Sc3Ga4 in Immm was studied in DFT-r2SCAN, where its mass density equals 5.26 g/cm3, its energy above the lowest-energy combination of other phases equals 28 meV atom⁻¹, its cohesion energy equals 3.99 eV per atom and its density of states at the Fermi level equals 0.48 per eV per atom.